tetragonal SrTiO3 [I4/mcm], La on Sr's site next to a vacancy of O, charge +3, on the O site with 2 Ti at 1.96 Å and 4 Sr at 2.67 to 2.85 Å, atom: Sr with 12 O at 2.62 to 3.07 Å, 4.8 Å from the defect; PBEsol ΔSCF on r2SCAN geometries (remark: such values missed their lab check, which had only other elements); core-level Sr 3d binding-energy shift (relative to the perfect crystal) 0.07 eV